Simulation summary

DFT-HSE06 gives CsKBa2Sb2 (P-6m2) (2 + 2 superlattice) a formation energy of -0.91 eV per atom.